DFT results

crystal; case; method; remark; new Si-H bond length in the product [angstrom]
Si(110) surface with each topmost Si atom bonded to one H atom; "etch step (*Si)Si(OH)3 + H2O(g) + H2O(g) → *SiH + H2O(g) + Si(OH)4(g) (H2O breaking the last Si-Si back bond, with a second H2O as the proton's relay; once the site has reacted with 2 H2O), 1.25 nm² slab model"; r2SCAN+rVV10; may include the relief of strain in an etched pit; 1.49